DFT results

When ordered AgAlS0.5Te1.5 (P1) (P1 configuration, 42% heteroatomic pairs) is calculated with SevenNet-0 (machine-learned potential), the formation energy is -0.46 eV/atom.
When ZrNi2Si (P6_3/mmc) is calculated with PBEsol, the formation energy is -0.80 eV/atom.
We ran vdW-DF2 on Ti5CrN6 (C2/m) (remark: not the ground state; doubtful: it includes the strain energy of another functional's geometry) and found that its formation energy is -1.41 eV/atom.
When Au2MnGeSe4 (I-42m) is calculated with HSE06, the formation energy is -0.32 eV/atom.
When Tl4SnSe8 (R3m) is calculated with PET-MAD-S 1.6 (machine-learned potential), the formation energy is -0.23 eV/atom.
We ran MS-B86bl on TiZr5N5 (C2/m) (remark: doubtful: it includes the strain energy of another functional's geometry) and found that its formation energy is -1.51 eV/atom.
When ordered Rb0.5Na0.5TaO3 (Amm2) is calculated with PBEsol, the formation energy is -2.70 eV/atom.
When SrPbSn2O6 (P4_2/mcm) is calculated with r2SCAN, the formation energy is -2.06 eV/atom.
We ran PBEsol on MgCoZn4O6 (P3) and found that its formation energy is -1.53 eV/atom.
When AlGa2 (I4/mmm) is calculated with HSE06, the formation energy is 0.07 eV/atom.
When Nb2ZrS4Te2 (P-3m1) is calculated with rev-vdW-DF2, the formation energy is -1.09 eV/atom.
We ran TM on Ta3WAs4 (Cm) (remark: doubtful: it includes the strain energy of another functional's geometry) and found that its formation energy is -0.44 eV/atom.
We ran HSE06 on K2AgRhCl6 (Fm-3m) and found that its formation energy is -1.28 eV/atom.
We ran vdW-DF3-opt2 on mercury sulfide (R3m) (remark: doubtful: it includes the strain energy of another functional's geometry) and found that its formation energy is -0.21 eV/atom. Measurements on HgS (P3121) find a formation enthalpy of -58.2 kJ/mol (298 K, red form).
We ran rev-vdW-DF2 on HfTa2S2Se4 (P3m1) and found that its formation energy is -1.03 eV/atom.
We ran MACE-MPA-0 (machine-learned potential) on VRuCoNi (Pmmm) and found that its formation energy is -0.18 eV/atom.
When Sr4CuO5 (I4/m) is calculated with MACE-MPA-0 (machine-learned potential), the formation energy is -2.29 eV/atom.
We ran r2SCAN on SrPb3Ti4O12 (Amm2) and found that its formation energy is -2.81 eV/atom.
We ran PBEsol on zinc pyrophosphate (P2_1/c) and found that its formation energy is -2.03 eV/atom. In experiments on Zn2P2O7 (C2/c), the formation enthalpy is -600 kcal/mol, or -2.365 eV/atom (single crystal, 298.15 K).
When Hg2Cd5S7 (I-4m2) is calculated with LDA, the formation energy is -0.67 eV/atom.
We ran SCAN+rVV10 on Hf2InSi2 (Immm) (remark: doubtful: it includes the strain energy of another functional's geometry) and found that its formation energy is -0.41 eV/atom.
We ran MACE-MPA-0 (machine-learned potential) on B4NPAs2 (P-4m2) (remark: doubtful: it relaxed to a cell whose proportions differ from the given one's by over 8%) and found that its formation energy is -0.03 eV/atom.
We ran HSE06 on PdIn6 (P4/mmm) and found that its formation energy is -0.19 eV/atom.
We ran SevenNet-l3i5 (machine-learned potential) on Mo2HfVN4 (R3m) and found that its formation energy is -0.80 eV/atom.
We ran r2SCAN on Sc2V3Rh (R-3m) and found that its formation energy is -0.20 eV/atom.
We ran rev-vdW-DF2 on ZrSn3Se6Te2 (P3m1) and found that its formation energy is -0.51 eV/atom.
When PbSnZn2Te4 (R3m) is calculated with LDA, the formation energy is -0.18 eV/atom.
When Ti3Co3GeSi2 (P-6) is calculated with LAK (remark: doubtful: it includes the strain energy of another functional's geometry), the formation energy is -0.53 eV/atom.
We ran r2SCAN+SOC on W2GaC (R3m) and found that its formation energy is 0.11 eV/atom.
When Hf3Co2Pd2Si5 (Pmm2) is calculated with r2SCAN, the formation energy is -0.57 eV/atom.
We ran r2SCAN on ordered Sn0.8Ge0.2Te (I4) (remark: doubtful: it includes the strain energy of another functional's geometry) and found that its formation energy is -0.20 eV/atom.
When Ti3S2SeTe3 (R3) is calculated with LDA (remark: doubtful: it includes the strain energy of another functional's geometry), the formation energy is -1.05 eV/atom.